{"compound": "Y3Sc3RuBi2", "space_group": "P31m, trigonal", "system": "Pb_Bi, 1 in 6", "method": "SevenNet-0 (machine-learned potential)", "energy of substitution [eV]": 0.3}